{"formula": "ZrHf4S4Se6", "sg": "Cm, monoclinic", "case": "two-dimensional structure, 2-layer stack", "xc": "HSE06+D3(BJ)", "CBM depth below vacuum [eV]": 4.96}
{"formula": "GaAl2As3", "sg": "Pmn21", "case": "(100) surface, 10.0 Å film", "xc": "TASK", "CBM depth below vacuum [eV]": 3.95}
{"formula": "MoW3S4Te4", "sg": "Cm, monoclinic", "case": "two-dimensional structure, 1L nanosheet", "xc": "optB88-vdW", "CBM depth below vacuum [eV]": 3.94}
{"formula": "Sn2GeSi", "sg": "P2_1/m, monoclinic", "case": "(001) facet, hydrogen-terminated film, 7.0 Å thick", "xc": "PBEsol+D3(BJ)", "CBM depth below vacuum [eV]": 3.79}
{"formula": "Bi3ScSe6", "sg": "P2_1/m, monoclinic", "case": "(010) facet, t_film = 6.0 Å", "xc": "LDA", "CBM depth below vacuum [eV]": 4.48}
{"formula": "RbNa4I5", "sg": "C2/m", "case": "(100) surface, 13.4 Å film", "xc": "LDA", "CBM depth below vacuum [eV]": 2.66}
{"formula": "SnInSbTe4", "sg": "R3m", "case": "sheet, 2 layers", "xc": "r²SCAN+rVV10", "remark": "doubtful", "CBM depth below vacuum [eV]": 5.23}
{"formula": "barium chromate (BaCrO4)", "sg": "Cmcm, orthorhombic", "case": "(001) facet, t_film = 7.9 Å", "xc": "r²SCAN", "CBM depth below vacuum [eV]": 4.31}